Computed values

[r²SCAN] WP in P-6m2, S substituting for P, 1 in 18 (remark: doubtful: it includes the strain energy of another functional's geometry): substitution energy = 0.89 eV
[r2SCAN+SOC] NaCu2 in Fd-3m, Zr(Na), on 1 of 8 sublattice sites (remark: doubtful: it includes the strain energy of another functional's geometry): substitution energy = -0.32 eV
[MACE-MPA-0 (machine-learned potential)] Pb2MgSeTe2 in P3m1, Ag(Pb) (next to 6 Te), on 1 of 8 sublattice sites: substitution energy = 0.84 eV
[rVV10] W2Mo2SeTe7 in Pm, Sb(Te) (site 5 of 7), on 1 of 14 sublattice sites: substitution energy = 0.74 eV
[PET-OMat-S (machine-learned potential)] TiSi3C4 in P-4m2, Sc(Ti), on 1 of 4 sublattice sites: substitution energy = 1.04 eV
[PET-OMAD-S+D3(BJ) (machine-learned potential)] SiO2 in C2/c, Ge(Si), on 1 of 12 sublattice sites: substitution energy = 3.71 eV
[SevenNet-l3i5 (machine-learned potential)] SnSiC2 in P3m1, Bi(Sn) (site 1 of 3), on 1 of 9 sublattice sites: substitution energy = 1.77 eV
[PBE+D3(BJ)] Mo4S3Se2Te3 in P3m1, Fe(Mo) (site 2 of 4), on 1 of 12 sublattice sites: substitution energy = 1.71 eV
[r²SCAN] HfTaNbC3 in I4mm, Mo(Nb), on 1 of 5 sublattice sites: substitution energy = 1.56 eV
[SevenNet-0+D3(BJ) (machine-learned potential)] GaAl4P5 in Cm, C(P) (site 3 of 5), on 1 of 15 sublattice sites: substitution energy = 2.23 eV
[GGA-PBE] PbSiC2 in P3m1, Al(Si) (site 2 of 3), on 1 of 9 sublattice sites (remark: doubtful: it includes the strain energy of another functional's geometry): substitution energy = -0.01 eV
[PET-MAD-S 1.6 (machine-learned potential)] Ta2W2CN3 in Cmm2, Hf(W), on 1 of 8 sublattice sites: substitution energy = -3.10 eV
[r²SCAN] Pt3S2Se4 in P3m1, Sb(S) (site 1 of 2), on 1 of 8 sublattice sites (remark: doubtful: it includes the strain energy of another functional's geometry): substitution energy = 0.37 eV
[r²SCAN] SnGeSeTe in R3m, I(Te), on 1 of 7 sublattice sites (remark: doubtful: it includes the strain energy of another functional's geometry): substitution energy = 0.66 eV
[rev-vdW-DF2] WMoSeTe3 in P3m1, P(Se), on 1 of 4 sublattice sites (remark: doubtful): substitution energy = 0.96 eV
[PW91] Mg2GaAl3O8 in C2/m, Na substituting for Mg, 1 in 4 (remark: doubtful: it includes the strain energy of another functional's geometry): substitution energy = 4.79 eV